* BeTe in F-43m: PBEsol, with the gap widened to HSE06's electronic part of the relative permittivity after widening the bandgap to that of HSE06 6.7, static dielectric constant with the band gap corrected to the HSE06 value 7.9
* AgAlSi2AsP3 in P1, carriers: holes: PBEsol, with the gap widened to HSE06's electronic part of the relative permittivity after widening the bandgap to that of HSE06 10.7, static dielectric constant with the band gap corrected to the HSE06 value 12.7
* delafossite CuGaO2 in R-3m, carriers: electrons: PBEsol, with the gap widened to HSE06's electronic part of the relative permittivity after widening the bandgap to that of HSE06 5.0, static dielectric constant with the band gap corrected to the HSE06 value 9.6
* hexagonal NdCsO2 in No. 194, carriers: electrons: PBEsol, with the gap widened to HSE06's (remark: 4f levels left out) electronic part of the relative permittivity after widening the bandgap to that of HSE06 3.8, static dielectric constant with the band gap corrected to the HSE06 value 24.3